YScV$_2$O$_8$ [I$\bar{4}$], +1.5% biaxial strain in the (001) plane; r²SCAN; cell volume per atom 11.3 Å³/atom
Mg3Y [I4/mmm]; r²SCAN+SOC; cell volume per atom 24.9 Å³/atom
Co$_2$NiRu$_5$ [I4/mmm]; r²SCAN; cell volume per atom 12.5 Å³/atom
MgAu2Al [Fm-3m]; PBEsol; cell volume per atom 16.5 Å³/atom